| compound | space group | system | theory | remark | result |
|---|---|---|---|---|---|
| ZnInGaO4 | R3m | Si on In's site, ordered model, charge +1, no free-carrier scattering, 1e20 defects/cm³ | PBEsol (partly with r²SCAN force constants) + T-matrix and Boltzmann transport | the same calculation in r2SCAN missed its lab check on dopants that give free carriers; the defect's scattering is probably a little low; the real, disordered material conducts heat much less well | mode-averaged phonon-defect scattering rate at 0.5 THz with only the interatomic force constants (IFCs) perturbed 0.0078 ns⁻¹; mode-averaged phonon-defect scattering rate at 1 THz with only the interatomic force constants (IFCs) perturbed 0.12 ns⁻¹; mode-averaged phonon-defect scattering rate at 1.5 THz with only the interatomic force constants (IFCs) perturbed 0.68 ns⁻¹; mode-averaged phonon-defect scattering rate at 2 THz with only the interatomic force constants (IFCs) perturbed 2.1 ns⁻¹; mode-averaged phonon-defect scattering rate at 3 THz with only the interatomic force constants (IFCs) perturbed 25 ns⁻¹; mode-averaged phonon-defect scattering rate at 4 THz with only the interatomic force constants (IFCs) perturbed 58 ns⁻¹ |
| zinc-blende AlP | F-43m | C on Al's site, charge +1, no free-carrier scattering, 1e20 defects/cm³ | r²SCAN + T-matrix and Boltzmann transport | this method missed its lab check on dopants that give free carriers; the defect's scattering is probably a little low | mode-averaged phonon-defect scattering rate at 1 THz with only the interatomic force constants (IFCs) perturbed 0.040 ns⁻¹; mode-averaged phonon-defect scattering rate at 1.5 THz with only the interatomic force constants (IFCs) perturbed 0.25 ns⁻¹; mode-averaged phonon-defect scattering rate at 2 THz with only the interatomic force constants (IFCs) perturbed 1.1 ns⁻¹; mode-averaged phonon-defect scattering rate at 3 THz with only the interatomic force constants (IFCs) perturbed 13 ns⁻¹; mode-averaged phonon-defect scattering rate at 4 THz with only the interatomic force constants (IFCs) perturbed 62 ns⁻¹; mode-averaged phonon-defect scattering rate at 6 THz with only the interatomic force constants (IFCs) perturbed 110 ns⁻¹ |